Computed values

single Cu adatom at an Al-substituted A-type step of Cu(111), with every second edge atom replaced by Al / transition-state theory on RPBE with r²SCAN+rVV10's prefactor (remark: the same calculation in r2SCAN+rVV10 missed its lab check on barriers; the added element's arrangement is assumed) / k_hop,down per path (T = 25 °C) 3.8e+08 s⁻¹ / k_hop,down per path (T = 100 °C) 2.2e+09 s⁻¹ / k_hop,down per path (T = 250 °C) 1.6e+10 s⁻¹ / k_hop,down per path (T = 400 °C) 4.9e+10 s⁻¹